DFT results

At the r2SCAN meta-GGA level, Mg3Be12Al2N12 (P-31m) shows a mean atomic volume of 7.4 Å^3/atom.
At the r2SCAN meta-GGA level, TaIr4Ge (C222) shows a mean atomic volume of 15.2 Å^3/atom.
At the r²SCAN+rVV10 level, AgCuGeS3 (Cc) shows a mean atomic volume of 19.8 Å^3/atom.
At the HSE06+D3 level, PtMo12S24 (P3m1) shows a mean atomic volume of 16.8 Å^3/atom.
According to r2SCAN meta-GGA, BeTe (F-43m) has a mean atomic volume of 22.8 Å^3/atom.
According to r²SCAN+rVV10, Ba4Ge2Te3 (F-43m) has a mean atomic volume of 41.4 Å^3/atom.
At the r2SCAN meta-GGA level, Ni7Al6Si2 (R-3m) shows a mean atomic volume of 12.1 Å^3/atom.
According to r²SCAN+U, ZnV7O17 (C2/m) has a mean atomic volume of 14.5 Å^3/atom.
According to r2SCAN meta-GGA, Pd3Cu2 (I4/mmm) has a mean atomic volume of 13.6 Å^3/atom.
At the r2SCAN meta-GGA level, MnScN2 (C2/m) shows a mean atomic volume of 10.6 Å^3/atom.
At the r²SCAN+rVV10 level, AlNbCl8 (Cmcm) shows a mean atomic volume of 26.6 Å^3/atom.
According to r²SCAN+rVV10, spinel CdIn2Se4 (Fd-3m) has a mean atomic volume of 26.4 Å^3/atom.